Simulation summary

## tetragonal WLi2F6 in P42/mnm
r2SCAN+U results
nearest-neighbour bond length d(W–F): 1.96 angstrom
nearest-neighbour bond length d(Li–F): 2.02 angstrom

## tetragonal AlAgCu in I4mm
DFT (r2SCAN) results
nearest-neighbour bond length d(Cu–Al): 2.54 angstrom
nearest-neighbour bond length d(Cu–Ag): 2.71 angstrom

## hexagonal Sn3Zr5P in P63/mcm
DFT (r2SCAN) results
nearest-neighbour bond length d(Zr–P): 2.61 angstrom
Zr–Zr nearest-neighbor distance: 2.98 angstrom
nearest-neighbour bond length d(Zr–Sn): 3.01 angstrom

## triclinic C11H10N4 in P-1
r2SCAN+rVV10 results
nearest-neighbour bond length d(C–H): 1.08 angstrom
nearest-neighbour bond length d(C–N): 1.32 angstrom
C–C nearest-neighbor distance: 1.38 angstrom